clean Si(001)-2×1, band of the scissor of GeH2 bonded to Ge (mixed with the scissor of GeH2 bonded to Ge and Si; one mode per cell) at the reacting site after the step Ge2H6(g) → Ge2H5* + H* (at neighbouring atoms of two dimers in one row (bare Si and bare Si)), 2.4 nm² cell | PBEsol (remark: the product may have lower forms) | harmonic frequency: 793 cm⁻¹